AgHgAlGaO₄ [P3m1], (1,1) superlattice by SevenNet-l3i5 (machine-learned potential) => V/N 12.5 Å³/atom
Cd₄MgHgSe₄Te₂ [Pmm2], (1,1) superlattice by HSE06 => density ρ 5.616 g/cm3, mean distance to the closest neighbouring atom 2.684 angstrom, cell length a 4.437 angstrom, lattice constant b 4.442 angstrom, lattice constant c 18.69 angstrom, average nearest-neighbor distance around Hg (CN = 4) 2.750 angstrom
ZnSnAsP [I2₁2₁2₁], (1,1) superlattice by HSE06 => ΔEf -0.26 eV atom⁻¹
GaTeSiAs, atomically thin sheet by BEEF-vdW (remark: doubtful) => CBM depth below vacuum 4.42 eV